DFT-r2SCAN predicts that O-deficient site (V_O) with added N close to the a-ZrO2/a-SiO2 interface (1.2 angstroms inside the ZrO2 (amorphous) from interface 1) (remark: one site in one model; shallow levels aren't counted; the defect moves or rebonds away from this site; includes a wider rearrangement of the stack; a more oxidized form may be more stable) has a stable defect charge at EF − EV = 0, with EV that of a-ZrO2 of 5 e and a stable charge state with the Fermi level at the conduction band minimum of a-ZrO2 of -1 e. TASK predicts that missing O atom near the interface of amorphous ZrO2 with amorphous Al2O3 (5.2 angstroms inside the Al2O3 (amorphous) from interface 1) (remark: one site in one model; shallow levels aren't counted; a nearby site is lower; a lower state of another sort isn't counted; a lower structure may be missing) has a stable defect charge at EF − EV = 0, with EV that of a-ZrO2 of 2 e and a stable charge state with the Fermi level at the conduction band minimum of a-ZrO2 of 0.00 e.